With PBEsol (partly with r²SCAN force constants) + T-matrix and Boltzmann transport, we obtain for Ta on In's site in wurtzite InN in P63mc (charge +2, no free-carrier scattering, averaged over directions) (remark: the same calculation in r2SCAN missed its lab check on dopants that give free carriers; the defect's scattering is probably a little low; from a small supercell, whose images affect the defect strongly; the host's gap nearly or wholly closes in this functional) a threshold defect concentration (lowering the lattice thermal conductivity at 300 K by 10%) of 1.2e+19 cm⁻³ and a threshold defect concentration (lowering the lattice thermal conductivity at 300 K by 50%) of 1.7e+20 cm⁻³.